Calculated properties

crystal & symmetry & system & measured & theory & remark & result \\
\hline
RuNbBa₂O₆ & #225 & Y_Ba defect, sublattice concentration 1/8 & - & PBE & - & unit cell dimension a 8.135 Å; average distance from the dopant site to its 12 nearest neighbors 2.803 Å; lattice volume change on a per-atom basis -0.375 % \\
HfZrSi2O8 & Imm2 & - & - & PBEsol & - & calculated band gap 3.01 eV \\
ZrCs₂Br₃I₃ & #160 & neutral V_Cs defect (site 2 of 2), periodic cell with 36 atoms & - & PBE0 & doubtful & cell spin magnetic moment 1 μB \\
Sb2STe2 & R3m & neutral Sb vacancy (3-fold site), 35-atom cell & - & PBE & - & calculated largest eigenvalue gap in the neighborhood of the Fermi level 0.546 eV; calculated energy gap between occupied and unoccupied states 0.000 eV \\
TiZrGe₂Si₂ (1 0 0) & #5 & d_slab = 8.7 Å & - & PET-MAD-S 1.6 (machine-learned potential) & - & surface energy σ 1.40 J m⁻² \\
SiO₂ & - & slab model of the (0001) surface, about 7 Å thick, with selenium in place of the outermost oxygen & - & PBEsol & - & calculated lowest direct bandgap 2.242 eV \\
Ti₂HfN₃ (1 1 0) & #139 & d_slab = 8.7 Å & - & PET-MAD-S 1.6 (machine-learned potential) & - & surface energy σ 1.37 J m⁻² \\
hexagonal ZnTe (101̄0) & #186 & d_slab = 14.8 Å & ZnTe (cubic, F-43m): electron affinity = 3.53 eV (298 K) & rev-vdW-DF2 & - & electron affinity χ 3.72 eV \\